Simulation summary

tetragonal CdAs<sub>2</sub> in P4<sub>1</sub>2<sub>1</sub>2, neutral H interstitial defect, 24-atom host supercell, As-rich regime; r²SCAN+D3(BJ) (remark: doubtful: it includes the strain energy of another functional's geometry); formation enthalpy 1.3 eV
ScAgSe2 in P-3m1, (10-10) surface, 13.4 Å film; HSE06; ionization energy 6.0 eV
rhombohedral Ti<sub>2</sub>Au<sub>2</sub>C (10-11) in R-3m, thickness t = 7.9 Å; r²SCAN+SOC (remark: doubtful); density of states within about 0.2 eV of the Fermi energy 0.632 states/eV per atom
orthorhombic NbW<sub>3</sub>S<sub>2</sub>Se<sub>6</sub> in Imm2, neutral S monovacancy, 24-atom simulation cell; rVV10; density of states within about 0.4 eV of the Fermi energy 0.320 states/eV per atom
hexagonal PtAu<sub>3</sub> in P-6m2; HSE06 (remark: doubtful); density of states within about 0.4 eV of the Fermi energy 0.343 states/eV per atom
tetragonal Hf<sub>4</sub>Pt<sub>4</sub>AlInSb<sub>2</sub> in I-4; vdW-DF-cx; atomic volume 21 Å³ per atom
rhombohedral Ti<sub>2</sub>Ta<sub>2</sub>Ru<sub>3</sub>Cu in R3m; PBEsol; frequency of the lowest Γ-point optical mode (negative values denote imaginary frequencies) 64.80 1/cm
triclinic In<sub>6</sub>GaAs<sub>6</sub>Sb in P1; HSE06; calculated largest spacing between adjacent energy levels near the Fermi level 0.277 eV; calculated highest occupied to lowest unoccupied eigenvalue gap 0.277 eV
TaPd8 in I4/mmm, (100) surface, 12.4 Å film; r2SCAN; surface formation energy 1.9 J/m²
cubic Si in Ia-3, Ni substitutional, 1 of 64 replaced; GAM; calculated highest occupied to lowest unoccupied eigenvalue gap 0.000 eV
hexagonal Hf<sub>2</sub>Co<sub>12</sub>Si<sub>7</sub> in P-6; r2SCAN; lattice parameter a 8.955 Å; lattice parameter c 3.540 Å
tetragonal Tl<sub>2</sub>HgSiSe<sub>4</sub> in I-42m, neutral Tl monovacancy, 32-atom supercell, referenced to the pure elements; SOGGA; formation enthalpy 1.1 eV
orthorhombic ordered Sc<sub>0.8</sub>Ga<sub>0.2</sub>N (010) in Immm, thickness t = 4.5 Å; r2SCAN; ionization energy 3.9 eV
orthorhombic Hf<sub>3</sub>Zr<sub>3</sub>Co<sub>4</sub>Si<sub>6</sub> in Amm2, Co-site Ni (site 2 of 2), 1 of 12 replaced; HSE06; density of states within about 0.4 eV of the Fermi energy 0.468 states/eV per atom
monoclinic Y<sub>2</sub>Au<sub>2</sub>Zn<sub>3</sub> in C2/m; HSE06; calculated band gap 0.0 eV
orthorhombic SrMg<sub>2</sub>Au in Cmcm; HSE06; density of states within about 0.4 eV of the Fermi energy 0.460 states/eV per atom
hexagonal MgLaSn in P6<sub>3</sub>/mmc, neutral La monovacancy (site 1 of 2), 36-atom supercell, referenced to the pure elements; HSE06 (remark: doubtful: it includes the strain energy of another functional's geometry); formation enthalpy 3.4 eV
tetragonal InGe in P4/mmm; r2SCAN; ρ<sub>calc</sub> 6.947 g cm⁻³; average nearest-neighbor distance ⟨d<sub>NN</sub>⟩ 3.063 Å; average distance from In to its 14 nearest neighbors 3.306 Å; average distance from Ge to its 14 nearest neighbors 3.306 Å
orthorhombic InCu<sub>3</sub>O<sub>2</sub> in Ibam, In-site Cd, with 16.7% cadmium; r2SCAN; lattice parameter a 7.074 Å; unit-cell parameter b 8.651 Å; lattice parameter c 5.894 Å; average distance from the dopant site to its 2 nearest neighbors 2.400 Å; relative variation of the volume per atom -0.273 %
triclinic Pd<sub>4</sub>Ge<sub>4</sub>Se<sub>3</sub>S in P1; PBEsol; mixing energy relative to PdGeS and PdGeSe in the Pca21 structure 7.018 meV atom⁻¹
PtCd4 in I4/m; AM05 (remark: doubtful: it includes the strain energy of another functional's geometry); enthalpy of formation -0.1 eV/atom
monoclinic La<sub>2</sub>Se<sub>3</sub> (010) in P2<sub>1</sub>/m, thickness t = 10.6 Å; LDA; ionization energy 5.7 eV
orthorhombic VCr (110) in Imma, thickness t = 7.0 Å; PBEsol; density of states within about 0.2 eV of the Fermi energy 1.064 states/eV per atom
hexagonal K<sub>2</sub>Mo<sub>3</sub>As<sub>3</sub> in P-6m2; r2SCAN; lattice parameter a 10.18 Å; lattice parameter c 4.435 Å